First-principles data

compound	method	margin to a phase boundary [eV]
Sb solute in (001)-oriented Ge (+1% strain) in contact with F at Δμ = −0.04 eV	VASP (PBE)	0.015